We ran PET-OMAD-S (machine-learned potential) on Ge₂W (space group P6₂22, #180) and found that its mean atomic volume is 14.9 Å3/atom.

We ran PET-OMat-S (machine-learned potential) on CdMgS₂ (space group P4/mmm, #123) and found that its mean atomic volume is 19.5 Å3/atom.

When Cl₂HK (space group P2₁/m, #11) is calculated with r²SCAN+rVV10, the mean atomic volume is 24.8 Å3/atom.

When TiTa3C4 (space group C2/m) is calculated with MACE-MPA-0 (machine-learned potential), the mean atomic volume is 10.9 Å3/atom.

When CuZn2AlTe4 (space group C2) is calculated with r²SCAN, the mean atomic volume is 28.0 Å3/atom.

We ran N12 on LuIn2BiTe4 (space group P2/m) and found that its mean atomic volume is 33.0 Å3/atom.

When Pb4SnSe2Te3 (space group R-3m) is calculated with GGA-PBEsol, the mean atomic volume is 30.9 Å3/atom.

We ran r²SCAN on CoCuSe₄Sn (space group Imma, #74) (+1% isotropic strain within the (001) plane) and found that its mean atomic volume is 21.1 Å3/atom.

When AlMg₂Ni (space group P6₃/mmc, #194) is calculated with PET-OMat-S (machine-learned potential), the mean atomic volume is 16.9 Å3/atom.

When InPd₃Sn₂ (space group P-6m2, #187) is calculated with r²SCAN, the mean atomic volume is 20.5 Å3/atom.

When Na2PdCl6 (space group R-3) is calculated with PET-MAD-S 1.6+D3(BJ) (machine-learned potential), the mean atomic volume is 22.9 Å3/atom.

When CdHg₄PbTe₈Zn₂ (space group Cm, #8) is calculated with r²SCAN, the mean atomic volume is 33.8 Å3/atom.

We ran r²SCAN+D3(BJ) on C₁₂H₁₀Cl₂CdN₂O₄ (space group P-1, #2) and found that its mean atomic volume is 10.9 Å3/atom.

We ran GGA-PBEsol on Al₆CaMn (space group P4/mmm, #123) and found that its mean atomic volume is 18.8 Å3/atom.

When Cs₂IrLiO₆ (space group Fm-3m, #225) is calculated with r²SCAN, the mean atomic volume is 15.4 Å3/atom.

We ran SevenNet-l3i5 (machine-learned potential) on BiLaRb₂S₄ (space group P2/m, #10) and found that its mean atomic volume is 30.3 Å3/atom.